Computed values

At the TPSS level, CoCu (#123) (remark: doubtful: it includes the strain energy of another functional's geometry) shows an enthalpy of mixing ΔH_mix with respect to pure Fm-3m copper and Fm-3m cobalt of 153.8 meV atom⁻¹.